Formula & Space group & Method & Onset of opposite-spin states below the top of the valence band [eV] & Spin splitting between the conduction band edges [eV] \\
\hline
La₃PuO₇ (lanthanum plutonium oxide) & #63 & r2SCAN+U & 0.35 & 0.43 \\
MnCr₃O₈ (manganese chromium oxide) & #36 & r2SCAN+U & 1.17 & 1.70 \\
Mo₄O₁₁ (molybdenum oxide) & #9 & r2SCAN+U & 0.02 & 0.04 \\
Na₃CmI₆ & #5 & r2SCAN+rVV10 & 0.22 & 0.77 \\